DFT results

- a-Ga-Zn-O (cation ratio Ga:Zn = 1:5), O atom (bonded to 4 Zn; 3.54 Å from the defect) at an O vacancy holding two H (charge +2; as one H on metal and a hydroxyl; the missing O was bonded to 2 Ga and 1 Zn; nearest metals Ga at 1.4 Å, Zn at 1.9 Å, Ga at 2.3 Å, Zn at 3.6 Å and Zn at 3.6 Å): r2SCAN meta-GGA (remark: not checked against measurements; a learned potential made the glass; includes a lasting rearrangement of the glass; without the cell's charged background, about 0.2 eV higher per unit of positive charge; with the core hole its sign may differ) initial-state chemical shift of the O 1s binding energy from its mean in the defect-free film 0.34 eV, O 1s binding energy shift in the initial-state approximation, relative to the same atom without the defect 0.02 eV
- the reaction SiCl* → Cl* + Si* on Si-terminated IrSi(011) (axes b < a < c): harmonic transition-state theory on optB88-vdW//rev-vdW-DF2 (remark: the same calculation in rev-vdW-DF2 missed its lab check on barriers; the saddle is mainly another motion than the bond's breaking) base-10 logarithm of the forward reaction rate constant in s⁻¹ at 200 °C 8.8, base-10 logarithm of the forward reaction rate constant in s⁻¹ at 300 °C 9.5, base-10 logarithm of the forward reaction rate constant in s⁻¹ at 400 °C 9.9, log10(k_rev/s⁻¹) at 300 °C, per site at unit coverages 7.6
- hexagonal Al0.67Sc0.33N (layered, basal planes fixed flat) with 6.25% Zn cation-site occupancy and a compensating N-site vacancy fraction of 2.08%, fully relaxed Al29Sc16Zn3N47 supercell, one special quasi-random structure: DFT-LDA (remark: the same calculation in HSE06 missed its lab check) calculated band gap (counting any defect levels) 0.52 eV
- the asymmetric 31° grain boundary (-1 1 -5)/(2 -1 4) in C54 TiSi2, with a the shortest axis and c the longest: r2SCAN meta-GGA (remark: not checked against measurements) GB energy 1.53 J m⁻²
- the aqueous cleavage of the Si-N bond of Si(NH2)2F-NHSiH3 (a cluster model of silicon nitride) by F⁻, 6 further explicit waters, etchant at 1 mol/L, associative path: ωB97M-V/SMD//B3LYP-D4 (remark: this method missed its lab check; probably overstates the barrier, as another protonated group would leave first; ωB97M-V's Si-N barriers are far below those from measured etch rates) Gibbs free energy barrier at 25 °C (largest rise from the reactants or any preceding minimum) 62.8 kJ/mol, log10(k_Eyring/s⁻¹) per bond at 25 °C with 1 mol/L etchant 1.8
- Hf0.5Zr0.5O2 in the monoclinic P21/c structure, Si content 6.25% of cation sites, uncompensated oxygen-vacancy content 3.12% of oxygen sites, fully relaxed Hf15Zr15Si2O62 supercell, one special quasi-random structure: r2SCAN+rVV10 effective coordination number of Si 3.4, mean Si bond length 1.753 Å, effective coordination number of Hf 6.5, mean Hf bond length 2.117 Å, effective coordination number of Zr 6.3, mean Zr bond length 2.126 Å
- gas-phase dissociative electron attachment e⁻ + Cu(OMe) → Cu⁻ + OCH3: PBE0-D3(BJ)//ωB97X-D3(BJ) (remark: not checked against measurements) thermodynamic energy threshold E_thr at 0 K 1.14 eV
- tetragonal (P42/nmc) ZrO2 with Al on 3.12% of the cation sites, Sc on 3.12% of the cation sites and compensating vacancies on 1.56% of the O sites, stress-free, one quasi-random Zr30AlScO63 cell: r2SCAN+rVV10 (remark: not checked against measurements) shortest pseudocubic lattice parameter 5.073 Å, intermediate pseudocubic lattice parameter 5.073 Å, longest pseudocubic axis 5.174 Å
- the reaction Ni(CH2CHCH2)(Cp)* → Ni(cyclo[CCHCHCHCH])(CH2CHCH2)* + H* on Al/Ni-terminated NiAl(110) precovered with 0.6 Ni(Cp) per nm², 1.64 nm² cell: RPBE//rev-vdW-DF2 (remark: DFT didn't follow the whole path) transition-state energy relative to the separately adsorbed products 1.16 eV, saddle-point energy with respect to the gaseous reactant 1.55 eV
- Al3Sc (space group Pm-3m), I trapped at a vacancy of Al, I next to 4 Sc and 8 Al, including the vacancy's formation, I taken from HI with release of H2, removed Al referred to the pure element: RPBE on rescaled r2SCAN geometries (remark: not checked against measurements) heat of solution without zero-point correction 3.15 eV, solution energy including r2SCAN zero-point energy 3.16 eV
- hydroxylated m-ZrO2(-111) with 4.5 bridging OH/nm², reaction O-H* + MoCl5 → O-MoCl4* + HCl, 1.33 nm² supercell, gas pressure 10 Pa: transition-state theory on r2SCAN+rVV10 (remark: not checked against measurements; with estimated vibrations) Arrhenius activation energy for product desorption into the gas phase at 250 °C 0.51 eV, log10 of the product desorption prefactor in s⁻¹ (250 °C) 15.7, 250 °C desorption rate constant of the gaseous product, as log10(k/s⁻¹) 10.8
- CH3CH2CH2CH/RhAl(110) with mixed Al/Rh termination: rev-vdW-DF2 (remark: this method missed its lab check) formation energy w.r.t. CH4(g) + H2(g) 2.95 eV
- H2Se adsorbed on the bare (0001) facet of Co, coverage 1.19 per nm², reacted: split into Se (on Co) and 2 × H (on Co), 2 Se-H bonds opened: r2SCAN+rVV10 (remark: this method missed its lab check; other products may be lower) reaction energy for chemisorption from the gas, with reaction at the surface (negative = exothermic) -3.66 eV
- Ga2O3 (amorphous), O atom (bonded to 3 Ga at 1.84 to 1.98 Å), pristine structure from quench run 4: r2SCAN meta-GGA (remark: such values missed their lab check; a learned potential made the glass) ¹⁷O quadrupolar coupling constant C_Q 6.59 MHz, electric field gradient asymmetry parameter 0.11
- outward diffusion of O at the Al-terminated Al3Ti(110) surface, the most weakly bound atom of an adsorbed layer of 10.0 O atoms/nm² (7 per cell), with the others left on the surface, from its most stable site up to 2.15 Å deep to that on the surface: RPBE on rescaled rev-vdW-DF2 geometries (remark: not checked against measurements; the layer reconstructs the surface, and other reconstructions may be lower; metastable, as a structure with another adatom moved lies lower) zero-point-exclusive overall barrier height 0.57 eV
- low-density a-InGaZnO4 (ρ = 5.53 g/cm³), O atom (bonded to 2 In and 1 Ga; to 2 In, 1 Ga and 1 Zn without the defect; 3.00 Å from the defect) at interstitial H (charge +1; as a hydroxyl; nearest metals In at 2.6 Å, In at 2.7 Å, Zn at 2.8 Å, Zn at 3.0 Å and In at 3.1 Å): r2SCAN meta-GGA (remark: such values missed their lab check; a learned potential made the glass) ¹⁷O quadrupolar coupling constant C_Q 6.24 MHz, electric field gradient asymmetry parameter 0.10
- In2O3 (amorphous), In atom (bonded to 5 O; 2.70 Å from the defect) at an O vacancy holding two H (charge +2; as one H on metal and a hydroxyl; the missing O was bonded to 4 In; nearest metals In at 2.1 Å, In at 2.5 Å, In at 2.8 Å, In at 2.9 Å and In at 3.5 Å): r2SCAN meta-GGA (remark: such values missed their lab check, which had only other elements; a learned potential made the glass) ¹¹⁵In quadrupolar coupling constant C_Q -234 MHz, electric field gradient asymmetry parameter 0.61
- Σ11 (554)/(-1-18)[1-10] asymmetric tilt grain boundary in bcc Ta: RPBE (remark: the same calculation in r2SCAN missed its lab check; may depend on the cell's size) GB energy 1.385 J m⁻²
- gas-phase dissociation butyrolactone → C4H5O2 (SMILES O=C1[CH]CCO1) + H, parent molecule: γ-butyrolactone: ωB97M-V//ωB97X-D3(BJ) (remark: not checked against measurements) bond strength (BDE, 0 K) 4.01 eV
- dissociation of C2H4* into CH2CH* and H* on N-terminated ε-TaN(10-11): optB88-vdW//rev-vdW-DF2 (remark: the same calculation in rev-vdW-DF2 missed its lab check) activation energy (Ea) relative to the adsorbed reactant state 0.74 eV, saddle-point energy with respect to the gaseous reactant -1.31 eV
- gas-phase reaction HfI4 + SiF(OSiH3)3 → HfFI3 + SiI(OSiH3)3, second reactant: a molecular model of a fluoride; surface modeled: silica: ωB97M-V//ωB97X-D3(BJ) (remark: not checked against measurements) molar reaction enthalpy ΔrH at T = 298 K 31.9 kJ/mol, Gibbs free energy of the products relative to the reactants at 100 °C and 1 bar 22.8 kJ/mol, Gibbs free energy of the products relative to the reactants at 200 °C and 1 bar 19.9 kJ/mol, Gibbs free energy of the products relative to the reactants at 300 °C and 1 bar 17.0 kJ/mol, Gibbs free energy of the products relative to the reactants at 400 °C and 1 bar 14.0 kJ/mol
- osmium (space group P63/mmc, no. 194), freestanding (0001) thin film (t = 0.65 nm), 3 monolayers: r2SCAN meta-GGA g(EF), electronic density of states per atom at the Fermi level 0.754 states/(eV atom)
- formation of the SiH3⁺/Rh(CO)2⁻ ion pair in electron collisions with free Rh(SiH3)(CO)2 molecules: r2SCAN-D4//ωB97X-D3(BJ) (remark: not checked against measurements) thermodynamic energy threshold E_thr at 0 K 8.89 eV
- CH2NH(ads) → CHNH(ads) + H(ads) on the Ru(10-11) surface: optB88-vdW//rev-vdW-DF2 (remark: the same calculation in rev-vdW-DF2 missed its lab check) activation energy (Ea) relative to the adsorbed reactant state 0.14 eV, saddle-point energy with respect to the gaseous reactant -2.16 eV
- diamond cubic silicon, Au–Te complex (AuSi–TeSi), M_tot = 2 μ_B at q = +1, M_tot = 1 μ_B at q = 0: HISS (remark: the spin is unsure) ΔQ (+1/0) 2.53 amu^½ Å, maximum displacement of any atom between the q = +1 and q = 0 geometries 0.13 Å
- the aqueous oxidation of the Ge-Si bond of GeH2(SiH3)-SiH3 (a cluster model of SiGe) by H2O2, 3 further explicit waters, etchant at 1 mol/L, an alternative to the lowest path found, one-step oxidation: DLPNO-CCSD(T)/CBS//B3LYP-D4 plus ωB97M-V/SMD solvation (remark: this method missed its lab check; ωB97M-V's barriers for Ge and SiGe are far above those from measured etch rates) Gibbs free energy barrier at 25 °C (largest rise from the reactants or any preceding minimum) 142.0 kJ/mol
- H-terminated Ge(001)-(2×1), reaction SiH2Cl2(g) + H* → SiHCl2* + H2(g) (exchange with a surface group; the two bonds swap partners) at a surface Ge atom, slab model with a 2.56 nm² lateral cell: transition-state theory on HSE06-D3(BJ)//r2SCAN+rVV10 (remark: not checked against measurements; a lower path may exist) log10 of the number of barrier crossings per second per free site from the gas at 1 Torr, 300 °C -13.7, log10 of the number of barrier crossings per second per free site from the gas at 1 Torr, 400 °C -11.3, log10 of the number of barrier crossings per second per free site from the gas at 1 Torr, 500 °C -9.6, log10 of the rate constant in s⁻¹ from the adsorbed state at 300 °C -6.0, log10 of the rate constant in s⁻¹ from the adsorbed state at 400 °C -3.2, log10 of the rate constant in s⁻¹ from the adsorbed state at 500 °C -1.2
- clean (110) surface of tungsten, reaction MoO2Cl2 → MoOCl2* + O* at a full inhibitor layer of butylphosphonic acid (bound by BuPO3H2 → PC4H10O3* + ½ H2; 5.4 per nm²), 1.48 nm² of surface per supercell: rev-vdW-DF2//r2SCAN+rVV10 (remark: not checked against measurements; a higher saddle may lie on the way; its electronic state is in doubt; other bonds change too; the inhibitors move aside, over an unknown barrier; the top may be a constrained point on the way into the layer) transition-state energy referenced to the reactants at infinite separation 1.25 eV, shift of the transition-state energy by the inhibitor, inhibited less uninhibited surface, each at its best site 5.63 eV
- pristine copper (111) substrate, surface Cu atom (bonded to 9 Cu, and to Cl and Mo of the adsorbate; 0.1 Å above the adsorbate-free surface's top heavy atom; one of 2 alike) beside the adsorbed product of the step MoCl3* → MoCl2* + Cl* (earlier: MoCl5 dissociates at its bond to Cl, then the fragment gives Cl to the face), coverage = 1.14/nm2: r2SCAN ΔSCF on r2SCAN+rVV10 geometries (remark: its lab check passed, but had no case like this; the product may have lower forms) Cu 2p3/2 binding energy (referenced to the Fermi level, calibrated to one measured line) 932.61 eV, Cu 2p3/2 CLS relative to the substrate component -0.19 eV, initial-state contribution to the substrate-referenced copper 2p3/2 binding-energy shift -0.29 eV, relaxation contribution to the Cu 2p3/2 chemical shift with respect to the substrate peak 0.10 eV
- an isolated pair of neutral B and Mn atoms, lowest electronic state found, positive if the Mn end is positive: scalar-relativistic r2SCAN dipole moment at R = 1.4 Å 3.66 D, dipole moment at R = 1.5 Å 1.61 D, dipole moment at R = 1.6 Å 1.92 D
- bare α-Al2O3 (0001) substrate, Si atom (bonded to 2 H and 2 Cl) of intact adsorbed SiH2Cl2, coverage = 0.73/nm2: r2SCAN+rVV10 (remark: at best metastable, as a reacted form is lower) shortest Si–H bond length 1.46 Å, distance from Si to its farthest bonded H neighbor 1.47 Å, shortest Si–Cl bond length 2.09 Å, distance from Si to its farthest bonded Cl neighbor 2.10 Å, height relative to the topmost heavy atom of the surface before adsorption 2.8 Å
- F2 adsorbed on Ir(111)-(2×2)-O with 0.25 ML O in fcc hollows, coverage 0.98 per nm², reacted: split into 2 × F (on Ir), 1 F-F bond opened: rev-vdW-DF2 shortest bond length between an F atom of the adsorbate and an Ir atom of the surface 1.95 Å